DFT results

## rhombohedral B<sub>2</sub>Co<sub>3</sub>Ni<sub>4</sub>Tm<sub>3</sub> in R3m
PBE results
average volume per atom: 12.9 Å^3/atom

## trigonal CaF<sub>6</sub>NaY in P3
r2SCAN results
average volume per atom: 12.1 Å^3/atom